Formula & Symmetry & System & Theory & Remark & Result \\
\hline
lautite (CuAsS) & - & neutral native arsenic interstitial (As$_{i}$), 24-atom cell & DFT-r2SCAN & doubtful & D(E) averaged from about 0.4 eV below to about 0.4 eV above E$_F$ 0.182 states/eV per atom \\
TiAl2 & - & (001) film, about 12 Å thick, with Pt for the outermost Al & DFT-PBE & - & electronic density of states at the Fermi level N(E$_F$) 0.668 states/eV per atom \\
CeFeCoP$_2$ & I$\bar{4}$m2, No. 119 & - & PET-OMat-S (machine-learned potential) & - & single-crystal elastic constant C44 54.37 GPa; Poisson's ratio ν$_H$ in the Hill approximation 0.286; polycrystalline longitudinal elastic wave velocity v$_l$ 5.131 km s⁻¹; polycrystalline transverse sound velocity 2.808 km s⁻¹; Debye temperature from elastic wave velocities 378.6 K \\
orthorhombic nickel germanide & Pnma, No. 62 & - & DFT-r2SCAN & - & D(E) averaged from about 0.2 eV below to about 0.2 eV above E$_F$ 0.304 states/eV per atom \\